PbMgS₂ (R3m) (external pressure of 8 GPa) was studied in HSE06@PBE, where its calculated minimum vertical band gap equals 2.054 eV.
Within DFT-r2SCAN, NiCO3 (R-3c) (+1% uniaxial strain along [11-20]) is found to have a calculated bandgap energy of 2.96 eV.
Sr2TiMoS6 (I4/m) was studied in MACE-MPA-0 (machine-learned potential), where its formation enthalpy equals -1.26 eV/atom.
A free-standing 2D crystal of SnBiSbTe₄ was studied in DFT-PBE, where its unit-cell edge length a equals 4.412 Å, its avg. NN distance rNN equals 3.106 Å, its thickness t measured between outermost atomic centres equals 11.23 Å, its shortest Bi–X distance (X in the first shell) equals 3.075 Å and its maximum first-shell Bi–neighbour separation r_max equals 3.293 Å.
Within DFT-r2SCAN, NaHgSc₂Te₄ (P4/mmm) is found to have a DOS within ~0.2 eV of EF of 0.299 states/eV per atom.
Within PET-MAD-S 1.6+D3(BJ) (machine-learned potential), InTe (P6₃/mmc) (-3.6% isotropic strain within the (0001) plane) is found to have a strain energy Es of 21.42 meV per atom and a mean biaxial stress (tension positive) of -2.858 GPa.
HfZrSn₂S₈ (Pm) was studied in PBE+D3(BJ), where its reciprocal of the direction-averaged inverse hole effective mass equals 0.594 mₑ.
Ni3Si (Pm-3m) was studied in DFT-PBEsol, where its cell volume per atom equals 10.4 Å³/atom.
Within DFT (LDA), NbMoN₂ (P3̄m1) (+3% [0001] uniaxial strain) is found to have a DOS within ~0.2 eV of EF of 0.397 states/eV per atom, a strain energy Es of 20.05 meV per atom and a tension-positive uniaxial stress of 21.71 GPa.
When CdS (P63mc) at ambient pressure is measured, the electron mass is 0.2 m_e (300 K). hawleyite (CdS) (external pressure of 1 GPa) was studied in LDA+SOC, where its electron effective mass m* equals 0.10 mₑ.
Within PET-MAD-S 1.6+D3(BJ) (machine-learned potential), WSTe (P6̄m2) (external pressure of 1.5 GPa) is found to have a cell volume per atom of 20.7 Å³/atom.
Sr₂ZrSnO₆ (I4/m) was studied in BLYP, where its electron effective mass m* equals 0.46 mₑ.
Within DFT (LDA), HgPbS2 (P-6m2) is found to have a calculated bandgap energy of 0.00 eV.
A sheet of BaBrI was studied in PBE+D3(BJ), where its reciprocal of the direction-averaged inverse hole effective mass equals 1.411 mₑ.
Within DFT-PBE, Fe₄CoPtNi₄ (Pm) (+1.5% isotropic strain within the (001) plane) is found to have a cell volume per atom of 12.1 Å³/atom.
Within SevenNet-l3i5 (machine-learned potential), SnGeTe2 (Pm) is found to have a formation enthalpy of -0.19 eV/atom.